Task: estimate the rev-vdW-DF2 result for Mo(NH2) adsorbed on Mo/N-terminated β-Mo2N(001).
Answer: net Bader charge on the adsorbate -0.09 e, work function change on adsorption (one adsorbate per 1.08 nm²) -0.38 eV and highest harmonic wavenumber of the adsorbate 3421 cm-1

Q: What does HSE06 give for interstitial H near the interface of amorphous Al2O3 on β-Ga2O3(-201) (1.2 Å into the amorphous Al2O3 from interface 2, bonded to 1 O at charge +1, bonded to 1 Ga at charge -1) (remark: one site in one model)?
A: The net spin moment (charge state -1) is 0.00 μB, the length of the H atom's shortest bond, to Ga (charge state -1) is 1.575 Å and the intrinsic atomic orbital (IAO) charge of the H atom (charge state -1) is -0.18 e.

Task: estimate the PBE0-D3(BJ)//ωB97X-D3(BJ) result for the gas-phase reaction e + BH(NH2) → B(NH2) + H⁺ + 2e (remark: not checked against measurements).
Answer: thermochemical threshold energy at 0 K 16.78 eV

Task: estimate the r2SCAN+rVV10 result for layered hexagonal (held flat) GaN with Sc on 16.7% of the cation sites (clamped to the wurtzite phase's (0001) plane at +2% biaxial strain, one quasi-random Ga40Sc8N48 cell).
Answer: mean Bader charge of Ga 1.69 e, mean Bader charge of Sc 1.89 e and mean Bader charge of N -1.73 e

Q: What does dielectric-dependent range-separated hybrid r2SCAN give for freestanding 1T-SnS2 monolayer with one S vacancy (remark: a charge is only barely stable)?
A: The highest stable charge is 2 e and the lowest stable charge is -2 e.

Task: estimate the PBEsol on r2SCAN+rVV10 geometries result for a free-standing (010) film of 6 cation layers cut from monoclinic (P21/c) HfO2 (with 1 H2O taken up on each face per 26 Å² cell) (remark: not checked against measurements).
Answer: energy relative to the bulk monoclinic (P21/c) phase and free H2O at 0 K 170.7 meV per cation

Task: estimate the collision theory for hard spheres 5 Å across result for the gas-phase protolysis Al(CH3CH(CH3)O)(CH3)2 + HCl → Al(CH3)2Cl + CH3CH(CH3)OH (remark: not checked against measurements; no saddle was found, and the real rate may be far lower).
Answer: log10 of an upper bound on the rate constant in cm³ molecule⁻¹ s⁻¹ (100 °C, high-pressure limit) -9.4, log10 of an upper bound on the rate constant in cm³ molecule⁻¹ s⁻¹ (200 °C, high-pressure limit) -9.3, log10 of an upper bound on the rate constant in cm³ molecule⁻¹ s⁻¹ (300 °C, high-pressure limit) -9.3 and log10 of an upper bound on the rate constant in cm³ molecule⁻¹ s⁻¹ (400 °C, high-pressure limit) -9.2

Task: estimate the HSE06//r2SCAN+rVV10 result for GaN(0001), with OH on three in four of the top Ga atoms and H2O on the rest, after adsorbing 1.0 HCl per nm² (1.05 nm² cell) (remark: the polar slab has an unscreened field; the starting surface has a lower form).
Answer: shift of the vacuum level from the unmodified surface (against the potential deep in the slab) 0.39 eV

Q: What does RPBE + Boltzmann transport with electron-phonon scattering give for LuAg2 in I4/mmm (remark: the same calculation in r2SCAN missed its lab check on Hall coefficients for a constant mean free path)?
A: The ordinary weak-field Hall coefficient at 295 K (negative if electron-like) (field along a) is -3.00 ×10⁻¹⁰ m³/C, the ordinary weak-field Hall coefficient at 295 K (negative if electron-like) (field along c) is 0.570 ×10⁻¹⁰ m³/C, the ordinary weak-field Hall coefficient at 295 K (negative if electron-like) (averaged over directions) is -1.81 ×10⁻¹⁰ m³/C and the phonon-limited Hall mobility at 295 K (from the means over directions) is 24 cm²/(V s).

Task: estimate the r2SCAN result for a defect pair of substitutional N on the O site and H in an interstitial position in ZnO (charge 0, Cs symmetry, local vibrational mode: the highest of 3, mainly a stretch of N-H).
Answer: anharmonic fundamental wavenumber (along this mode alone) 3144 cm-1, anharmonic first-overtone wavenumber 6129 cm-1, anharmonic fundamental wavenumber (with D in place of H) 2329 cm-1, anharmonic H/D wavenumber ratio 1.350 and anharmonic change of the wavenumber (from the harmonic one) -4.7 %

Task: estimate the optB86b-vdW on r2SCAN geometries result for Ni migration by the vacancy mechanism in MoSi2 in I4/mmm (on Mo's site, paired with a vacancy of Mo) (remark: not checked against measurements; an upper bound; activation energies built on it missed their lab check).
Answer: migration barrier (within the (001) plane) 5.73 eV, upper bound on the migration barrier (in all three dimensions) 5.95 eV and top of the highest hop in which the guest moves (above the lowest guest-vacancy pair) 2.69 eV

Task: estimate the ωB97M-V//r2SCAN+rVV10 result for the reaction Zn(hfac)* + F* + Hhfac(g) → Zn(hfac)2* + HF(g) at the added Zn atom (originally bonded to 5 F) on ZnF2 (110) with one ZnF2 unit added (1.65 nm^2 surface supercell) (remark: not checked against measurements).
Answer: reaction energy of the ligand's uptake -0.58 eV

Q: What does r2SCAN give for Ga in an interstitial position in HfZrO4 in Pc (ordered phase of the alloy, lowest-energy point on the hopping path) (remark: a rival form or path lies close; not checked against measurements)?
A: The relaxation volume (charge +3, Fermi level at the valence band top) is 19.0 Å³ and the relaxation volume (charge +3, Fermi level at the conduction band bottom) is 25.2 Å³.

Q: What does harmonic transition-state theory on rev-vdW-DF2 give for the dissociation of adsorbed CH3OH into adsorbed CH2OH and H on Mo(321) (remark: this method missed its lab check on barriers)?
A: The log10 of the forward rate constant in s⁻¹ (200 °C) is 6.7, the log10 of the forward rate constant in s⁻¹ (300 °C) is 7.6, the log10 of the forward rate constant in s⁻¹ (400 °C) is 8.3, the log10 of the backward rate constant in s⁻¹ (300 °C, per site at unit coverages) is 1.4 and the log10 of the reaction probability per collision from the gas (300 °C) is -0.3.

Q: What does HSE06 ΔSCF on r2SCAN geometries give for an O monovacancy in monoclinic ZrO2 (charge +2, on the O site with 3 Zr at 2.05 to 2.16 Å, atom: O with 4 Zr at 2.10 to 2.39 Å, 2.2 Å from the defect) (remark: such values missed their lab check)?
A: The core-level O 1s binding-energy shift (relative to the same site in the perfect crystal) is 0.80 eV and the core-level O 1s binding-energy shift (relative to the mean over O's sites in the perfect crystal) is 1.05 eV.

Q: What does r2SCAN give for an In atom (bonded to 5 O; 2.72 Å from the defect) at interstitial H (charge -1; as H on metal; nearest metals In at 2.1 Å, In at 2.1 Å, Zn at 2.7 Å, Ga at 2.7 Å and In at 2.7 Å) in amorphous InGaZnO4 (remark: such values missed their lab check, which had only other elements; a learned potential made the glass; usually not the lowest form at this charge)?
A: The quadrupole coupling C_Q of ¹¹⁵In is 153 MHz and the field-gradient asymmetry η is 0.66.